Relaxed structures from a DFT study of Re on Si's site at the 90° Shockley partial in Si (Fd-3m)

They can include metastable forms and reference structures, such as a clean host or a free molecule. Learned potentials proposed many of the starting structures, and made any amorphous part.

The defect in the dipole's cell (ReSi575, charge -2, net moment 1 μB), relaxed in r2SCAN:
576
Lattice="18.8602 -18.9094 0.0129 21.0645 18.9094 -0.0214 0 0 15.3992" pbc="T T T"
Si 19.629 -16.152 0.015
Si 21.818 -15.348 0.017
Si 15.044 -13.028 0.011
Si 21.734 -12.989 0.012
Si 17.268 -12.22 0.015
Si 23.919 -12.156 0.01
Si 10.543 -9.887 0.019
Si 17.254 -9.852 0.012
Si 23.904 -9.813 0.006
Si 19.482 -9.058 0.01
Si 19.525 -6.697 0.011
Si 8.26 -5.887 0.011
Si 15.071 -5.903 0.006
Si 21.754 -5.901 0.007
Si 28.353 -5.91 0.004
Si 28.436 -3.572 0.006
Si 15.176 -3.535 0.006
Si 21.875 -3.543 0.01
Si 3.676 -2.757 0.017
Si 17.452 -2.76 0.007
Si 24.11 -2.746 -0.001
Si 17.754 -0.41 0.015
Si 24.432 -0.403 0.001
Si 1.072 0.394 0.022
Si 19.997 0.393 0.003
Si 20.267 2.744 0.011
Si 27.003 2.705 0.019
Si 7.337 2.793 0
Si 13.745 2.893 0.015
Si 29.314 3.387 0.018
Si 22.517 3.538 0.016
Si 36.163 3.511 -0.005
Si 15.955 3.604 0.007
Si 29.351 5.794 0.032
Si 16.015 5.94 0.003
Si 22.621 5.898 0.009
Si 31.591 6.617 0.002
Si 18.227 6.707 0.002
Si 24.866 6.674 0.017
Si 24.893 9.041 0.007
Si 18.247 9.053 -0.003
Si 13.844 9.843 0.011
Si 20.456 9.848 -0.004
Si 27.13 9.823 0.016
Si 13.813 12.18 0.027
Si 20.419 12.203 -0.012
Si 27.103 12.2 0.001
Si 22.628 12.995 -0.008
Si 22.532 15.354 -0.014
Si 3.34 -0.398 0.078
Si 7.628 0.429 0.071
Si 13.353 0.61 0.265
Si 31.33 -0.28 0.911
Si 11.138 0.616 1.257
Si 11.724 -3.429 1.807
Si 31.486 -3.432 1.845
Si 33.496 -0.564 1.774
Si 10.577 2.868 1.758
Si 16.296 -16.154 1.927
Si 18.502 -15.353 1.938
Si 18.411 -12.995 1.935
Si 25.025 -12.951 1.92
Si 13.884 -12.27 1.938
Si 20.62 -12.201 1.935
Si 13.889 -9.875 1.93
Si 20.596 -9.843 1.932
Si 27.194 -9.801 1.899
Si 9.429 -9.051 1.944
Si 16.129 -9.07 1.939
Si 29.413 -9.068 1.914
Si 22.805 -9.04 1.932
Si 16.171 -6.692 1.941
Si 22.842 -6.689 1.931
Si 29.412 -6.743 1.91
Si 9.436 -6.644 1.931
Si 18.419 -5.91 1.937
Si 25.057 -5.902 1.919
Si 11.689 -5.83 1.87
Si 31.553 -5.829 1.914
Si 25.161 -3.55 1.925
Si 4.833 -3.534 1.945
Si 18.532 -3.546 1.942
Si 33.741 -2.881 1.899
Si 20.785 -2.752 1.933
Si 27.379 -2.783 1.933
Si 14.064 -2.705 1.91
Si 21.043 -0.398 1.939
Si 27.613 -0.424 1.935
Si 23.303 0.393 1.911
Si 37.669 0.393 1.874
Si 16.971 2.75 1.935
Si 23.613 2.742 1.943
Si 4.07 2.764 1.932
Si 32.711 3.357 1.927
Si 19.198 3.541 1.937
Si 6.223 3.613 1.903
Si 12.711 3.731 1.919
Si 32.709 5.777 1.924
Si 19.3 5.896 1.927
Si 25.982 5.871 1.943
Si 12.734 6.039 1.923
Si 14.948 6.742 1.926
Si 21.525 6.694 1.932
Si 8.343 6.782 1.857
Si 28.263 9.021 1.943
Si 14.95 9.072 1.924
Si 21.557 9.054 1.924
Si 17.153 9.846 1.919
Si 23.782 9.845 1.928
Si 17.114 12.189 1.908
Si 23.755 12.211 1.92
Si 19.305 12.991 1.911
Si 25.979 13.009 1.925
Si 19.205 15.343 1.896
Si 21.391 16.145 1.906
Si 21.053 18.503 1.906
Si 7.058 -2.706 1.955
Si 14.537 -0.375 2.011
Si 4.473 0.416 1.998
Si 16.758 0.395 1.964
Si 30.35 2.651 2.031
Si 25.9 3.498 1.95
Si 28.248 6.622 1.963
Si 6.787 -0.338 2.106
Si 29.779 0.36 2.467
Si 11.238 -0.342 3.466
Si 34.365 0.374 3.745
Si 9.465 3.689 3.692
Si 26.092 -9.059 3.833
Si 12.775 -9.038 3.848
Si 26.101 -6.731 3.844
Si 12.796 -6.637 3.826
Si 28.315 -6.018 3.837
Si 34.809 -3.613 3.845
Si 10.663 -2.65 3.755
Si 36.63 -0.407 3.808
Si 1.082 0.402 3.835
Si 26.532 0.358 3.841
Si 33.987 2.722 3.835
Si 13.686 2.782 3.826
Si 36.21 3.536 3.836
Si 15.996 5.897 3.844
Si 9.449 6.016 3.759
Si 18.211 6.682 3.849
Si 11.643 6.782 3.843
Si 18.24 9.033 3.838
Si 11.639 9.104 3.841
Si 20.447 9.836 3.846
Si 13.84 9.877 3.823
Si 13.806 12.223 3.805
Si 20.414 12.193 3.835
Si 27.145 12.254 3.847
Si 16.015 12.959 3.837
Si 22.62 12.987 3.841
Si 22.519 15.345 3.831
Si 18.104 16.145 3.821
Si 19.633 -16.147 3.864
Si 21.821 -15.343 3.867
Si 15.063 -13.009 3.859
Si 21.728 -12.991 3.86
Si 17.285 -12.213 3.862
Si 23.922 -12.191 3.855
Si 10.546 -9.879 3.866
Si 17.264 -9.849 3.86
Si 23.892 -9.846 3.852
Si 19.489 -9.06 3.858
Si 19.528 -6.7 3.858
Si 15.059 -5.875 3.865
Si 21.753 -5.903 3.856
Si 8.324 -5.805 3.865
Si 28.339 -3.708 3.851
Si 15.137 -3.497 3.872
Si 21.864 -3.547 3.857
Si 8.311 -3.389 3.854
Si 3.654 -2.763 3.859
Si 24.092 -2.757 3.851
Si 30.467 -2.813 3.929
Si 17.433 -2.747 3.871
Si 3.321 -0.403 3.863
Si 17.727 -0.397 3.933
Si 24.308 -0.402 3.859
Si 13.438 0.423 3.904
Si 19.995 0.394 3.895
Si 20.271 2.746 3.865
Si 26.986 2.696 3.902
Si 7.291 2.896 3.855
Si 15.906 3.546 3.854
Si 22.519 3.541 3.864
Si 29.349 5.825 3.926
Si 22.628 5.905 3.857
Si 31.605 6.626 3.858
Si 24.873 6.689 3.859
Si 24.908 9.064 3.853
Si 27.149 9.862 3.857
Si 29.321 3.428 3.988
Si 7.697 0.605 4.123
Si 29.865 -0.614 4.622
Si 9.904 0.608 5.123
Si 27.679 -0.611 5.621
Si 10.442 2.854 5.625
Si 11.716 -3.437 5.741
Si 33.448 -0.43 5.714
Si 37.729 0.402 5.729
Si 8.353 6.752 5.71
Si 14.931 9.047 5.738
Si 17.121 12.152 5.745
Si 19.22 15.342 5.744
Si 16.295 -16.153 5.792
Si 18.502 -15.357 5.794
Si 18.409 -12.998 5.792
Si 25.018 -12.942 5.794
Si 13.939 -12.21 5.788
Si 20.618 -12.208 5.789
Si 20.588 -9.852 5.787
Si 13.915 -9.834 5.774
Si 27.195 -9.823 5.753
Si 9.43 -9.051 5.793
Si 16.151 -9.05 5.784
Si 22.796 -9.058 5.779
Si 29.401 -9.057 5.779
Si 16.187 -6.683 5.781
Si 22.822 -6.712 5.783
Si 29.401 -6.734 5.781
Si 9.436 -6.649 5.787
Si 31.607 -5.991 5.783
Si 18.432 -5.906 5.784
Si 25.032 -5.942 5.774
Si 11.684 -5.835 5.766
Si 31.581 -3.669 5.789
Si 25.096 -3.608 5.785
Si 4.814 -3.548 5.779
Si 18.546 -3.547 5.786
Si 27.304 -2.9 5.772
Si 20.799 -2.751 5.788
Si 33.714 -2.797 5.754
Si 7.025 -2.707 5.77
Si 14.026 -2.698 5.821
Si 21.079 -0.401 5.81
Si 4.3 0.406 5.823
Si 23.318 0.401 5.808
Si 16.956 2.746 5.786
Si 4.067 2.772 5.783
Si 23.603 2.753 5.797
Si 19.191 3.534 5.786
Si 25.877 3.525 5.803
Si 32.86 3.51 5.798
Si 6.226 3.631 5.799
Si 12.656 3.587 5.751
Si 12.701 5.934 5.753
Si 19.297 5.893 5.777
Si 25.971 5.893 5.793
Si 32.781 5.881 5.783
Si 14.913 6.704 5.754
Si 21.524 6.687 5.782
Si 28.225 6.672 5.816
Si 21.554 9.048 5.772
Si 28.254 9.055 5.791
Si 17.145 9.812 5.758
Si 23.779 9.837 5.777
Si 23.748 12.202 5.767
Si 19.306 12.985 5.756
Si 25.97 12.997 5.77
Si 21.406 16.146 5.758
Si 21.118 18.512 5.755
Si 6.516 -0.372 5.883
Si 16.604 0.402 5.86
Si 30.635 2.688 5.895
Si 14.277 -0.337 5.952
Si 31.274 0.385 6.146
Si 9.811 -0.373 7.309
Si 34.831 -3.643 7.646
Si 10.41 -2.682 7.597
Si 26.78 0.337 7.633
Si 34.511 0.359 7.631
Si 9.46 3.677 7.585
Si 9.438 6 7.637
Si 19.627 -16.152 7.726
Si 21.817 -15.35 7.722
Si 15.064 -13.004 7.721
Si 21.731 -12.992 7.716
Si 17.286 -12.207 7.72
Si 23.917 -12.161 7.712
Si 10.548 -9.869 7.722
Si 17.262 -9.841 7.716
Si 23.899 -9.818 7.708
Si 12.785 -9.056 7.702
Si 19.489 -9.053 7.714
Si 26.107 -9.035 7.681
Si 12.819 -6.67 7.678
Si 19.528 -6.691 7.715
Si 26.135 -6.695 7.697
Si 8.26 -5.885 7.711
Si 15.076 -5.898 7.709
Si 21.757 -5.898 7.712
Si 28.349 -5.932 7.71
Si 28.399 -3.589 7.723
Si 8.185 -3.51 7.698
Si 15.18 -3.531 7.709
Si 21.872 -3.538 7.72
Si 3.675 -2.756 7.72
Si 17.457 -2.756 7.713
Si 24.109 -2.748 7.716
Si 17.766 -0.407 7.73
Si 24.467 -0.403 7.686
Si 36.722 -0.414 7.668
Si 20.016 0.392 7.73
Si 20.268 2.744 7.716
Si 27.025 2.701 7.696
Si 34.006 2.698 7.729
Si 7.334 2.792 7.7
Si 13.742 2.894 7.713
Si 22.517 3.537 7.724
Si 36.215 3.538 7.713
Si 15.95 3.609 7.7
Si 29.356 5.836 7.724
Si 16.011 5.947 7.688
Si 22.62 5.898 7.713
Si 31.608 6.639 7.709
Si 11.642 6.745 7.675
Si 18.225 6.706 7.698
Si 24.865 6.675 7.722
Si 24.892 9.043 7.708
Si 11.641 9.069 7.677
Si 18.246 9.051 7.691
Si 13.861 9.795 7.677
Si 20.453 9.848 7.694
Si 27.126 9.832 7.718
Si 13.849 12.115 7.673
Si 20.417 12.204 7.687
Si 27.101 12.207 7.701
Si 16.031 12.93 7.662
Si 22.627 12.996 7.693
Si 22.531 15.355 7.69
Si 18.118 16.131 7.667
Si 30.619 -2.873 7.762
Si 3.337 -0.397 7.792
Si 1.068 0.394 7.753
Si 7.624 0.428 7.77
Si 29.336 3.442 7.753
Si 13.351 0.61 7.964
Si 31.189 -0.638 8.267
Si 11.135 0.615 8.955
Si 33.333 -0.634 9.387
Si 11.724 -3.427 9.507
Si 10.575 2.867 9.457
Si 18.409 -12.998 9.645
Si 25.02 -12.958 9.622
Si 13.887 -12.265 9.645
Si 20.619 -12.202 9.64
Si 13.891 -9.871 9.635
Si 20.598 -9.844 9.636
Si 27.186 -9.818 9.603
Si 16.131 -9.067 9.643
Si 29.4 -9.09 9.619
Si 9.43 -9.047 9.649
Si 22.807 -9.038 9.635
Si 29.403 -6.769 9.625
Si 16.174 -6.689 9.645
Si 22.848 -6.686 9.636
Si 9.436 -6.641 9.632
Si 31.626 -6.104 9.631
Si 18.423 -5.907 9.643
Si 25.065 -5.898 9.627
Si 11.689 -5.828 9.572
Si 31.646 -3.81 9.614
Si 4.831 -3.535 9.648
Si 18.537 -3.542 9.649
Si 25.173 -3.545 9.64
Si 33.78 -2.925 9.587
Si 14.063 -2.703 9.611
Si 20.793 -2.748 9.646
Si 23.402 0.383 9.649
Si 23.634 2.739 9.639
Si 4.069 2.761 9.636
Si 16.967 2.76 9.634
Si 32.721 3.37 9.649
Si 19.196 3.544 9.639
Si 6.221 3.608 9.605
Si 12.709 3.73 9.618
Si 32.714 5.788 9.633
Si 19.297 5.899 9.628
Si 25.991 5.862 9.637
Si 12.733 6.037 9.622
Si 14.95 6.732 9.62
Si 21.522 6.695 9.633
Si 8.338 6.769 9.559
Si 28.264 9.027 9.64
Si 14.956 9.056 9.616
Si 21.553 9.055 9.624
Si 17.154 9.839 9.614
Si 23.779 9.845 9.629
Si 17.117 12.18 9.608
Si 23.752 12.21 9.622
Si 19.305 12.987 9.613
Si 25.977 13.009 9.627
Si 19.203 15.338 9.607
Si 21.388 16.142 9.614
Si 21.039 18.498 9.645
Si 16.293 -16.163 9.661
Si 18.499 -15.357 9.652
Si 27.397 -2.775 9.661
Si 7.056 -2.707 9.656
Si 14.535 -0.373 9.711
Si 21.105 -0.4 9.656
Si 27.661 -0.423 9.673
Si 4.476 0.414 9.705
Si 16.754 0.403 9.666
Si 37.643 0.38 9.657
Si 30.37 2.669 9.742
Si 25.921 3.483 9.651
Si 28.251 6.628 9.671
Si 6.79 -0.34 9.808
Si 29.89 0.341 9.881
Si 11.236 -0.342 11.164
Si 9.465 3.683 11.393
Si 26.103 -9.043 11.536
Si 26.128 -6.707 11.549
Si 12.794 -6.64 11.528
Si 30.645 -2.973 11.525
Si 10.662 -2.65 11.455
Si 36.456 -0.441 11.527
Si 34.072 0.249 11.522
Si 1.089 0.401 11.549
Si 13.685 2.784 11.526
Si 36.149 3.491 11.549
Si 9.447 6.007 11.46
Si 11.64 6.771 11.544
Si 18.235 9.036 11.542
Si 11.637 9.09 11.546
Si 24.909 9.057 11.549
Si 13.861 9.8 11.55
Si 20.444 9.836 11.548
Si 20.409 12.192 11.54
Si 27.145 12.249 11.547
Si 16.018 12.941 11.539
Si 22.617 12.983 11.544
Si 22.514 15.34 11.537
Si 18.09 16.136 11.53
Si 19.636 -16.149 11.573
Si 21.823 -15.341 11.571
Si 15.035 -13.045 11.569
Si 21.732 -12.988 11.563
Si 17.263 -12.233 11.567
Si 23.926 -12.183 11.557
Si 10.545 -9.886 11.568
Si 17.255 -9.863 11.563
Si 23.902 -9.835 11.555
Si 19.483 -9.065 11.561
Si 12.771 -9.042 11.552
Si 19.532 -6.702 11.56
Si 28.341 -5.967 11.55
Si 15.056 -5.875 11.566
Si 21.76 -5.898 11.56
Si 8.323 -5.807 11.566
Si 28.408 -3.638 11.58
Si 34.806 -3.633 11.566
Si 15.135 -3.497 11.572
Si 21.884 -3.541 11.563
Si 8.311 -3.391 11.555
Si 3.65 -2.767 11.563
Si 17.43 -2.743 11.571
Si 24.118 -2.742 11.566
Si 3.324 -0.407 11.57
Si 17.734 -0.393 11.627
Si 24.463 -0.401 11.604
Si 13.434 0.425 11.602
Si 20.009 0.394 11.588
Si 33.914 2.641 11.572
Si 20.278 2.747 11.561
Si 27.018 2.696 11.6
Si 7.291 2.892 11.556
Si 22.53 3.537 11.56
Si 15.902 3.555 11.557
Si 29.353 5.801 11.615
Si 15.991 5.907 11.552
Si 22.631 5.902 11.554
Si 31.596 6.619 11.566
Si 18.208 6.686 11.551
Si 24.878 6.681 11.557
Si 27.151 9.856 11.559
Si 13.845 12.114 11.563
Si 26.754 0.337 11.692
Si 29.329 3.407 11.732
Si 7.703 0.602 11.824
Si 30.487 -0.681 11.911
Si 9.907 0.608 12.825
Si 10.444 2.853 13.327
Si 11.714 -3.439 13.44
Si 37.666 0.377 13.398
Si 8.352 6.749 13.41
Si 21.08 18.505 13.44
Si 16.273 -16.172 13.487
Si 18.484 -15.366 13.492
Si 18.403 -13.005 13.491
Si 25.019 -12.944 13.494
Si 13.885 -12.26 13.488
Si 20.614 -12.206 13.488
Si 13.895 -9.87 13.473
Si 20.594 -9.847 13.486
Si 27.193 -9.828 13.454
Si 9.427 -9.057 13.493
Si 16.132 -9.07 13.483
Si 29.395 -9.065 13.479
Si 22.805 -9.042 13.479
Si 9.434 -6.654 13.487
Si 16.179 -6.697 13.479
Si 22.849 -6.69 13.482
Si 29.397 -6.746 13.485
Si 31.602 -6.03 13.493
Si 18.426 -5.913 13.481
Si 25.063 -5.894 13.473
Si 11.682 -5.837 13.465
Si 31.594 -3.727 13.51
Si 4.816 -3.552 13.478
Si 18.544 -3.551 13.481
Si 25.181 -3.547 13.478
Si 20.798 -2.752 13.484
Si 27.39 -2.756 13.494
Si 33.698 -2.798 13.455
Si 7.026 -2.71 13.47
Si 14.023 -2.698 13.52
Si 28.073 -0.473 13.546
Si 32.937 -0.527 13.5
Si 21.093 -0.402 13.497
Si 4.313 0.407 13.52
Si 16.597 0.405 13.55
Si 23.34 0.395 13.494
Si 16.957 2.749 13.484
Si 23.614 2.749 13.493
Si 4.072 2.772 13.482
Si 32.683 3.382 13.496
Si 19.193 3.536 13.481
Si 25.886 3.519 13.5
Si 6.229 3.63 13.499
Si 12.658 3.585 13.453
Si 32.725 5.785 13.482
Si 12.701 5.931 13.457
Si 19.297 5.895 13.476
Si 25.976 5.885 13.491
Si 14.914 6.699 13.479
Si 21.525 6.686 13.478
Si 28.235 6.651 13.515
Si 14.933 9.04 13.486
Si 21.555 9.047 13.472
Si 28.257 9.036 13.49
Si 17.143 9.815 13.468
Si 23.781 9.832 13.475
Si 17.114 12.156 13.46
Si 23.749 12.197 13.466
Si 19.3 12.984 13.462
Si 25.971 12.992 13.47
Si 19.206 15.339 13.454
Si 21.394 16.143 13.46
Si 6.523 -0.374 13.582
Si 14.272 -0.336 13.648
Si 30.471 2.327 13.597
Re 30.503 -0.062 14.124
Si 9.814 -0.374 15.011
Si 30.513 -2.498 15.196
Si 34.385 0.315 15.213
Si 10.411 -2.683 15.297
Si 36.636 -0.421 15.323
Si 26.727 0.357 15.332
Si 9.462 3.679 15.286
Si 9.44 6.003 15.337
Si 12.777 -9.066 15.398
Si 26.109 -9.023 15.377
Si 12.815 -6.678 15.375
Si 26.143 -6.682 15.391
Si 34.797 -3.633 15.355
Si 8.187 -3.512 15.398
Si 33.944 2.655 15.383
Si 11.644 6.748 15.376
Si 11.642 9.071 15.378
Si 16.013 12.946 15.374
Si 18.091 16.132 15.37
